Simulation summary

- Rh(CO)2 adsorbed on Al/Rh-terminated RhAl(110) precovered with 11.9 Al per nm², 1.01 nm² cell: rev-vdW-DF2 smallest bond length between Rh of the adsorbate and Al of the surface 2.49 Å, rhodium–carbon bond length in the adsorbate 1.93 Å, carbon–oxygen bond length in the adsorbate 1.15 Å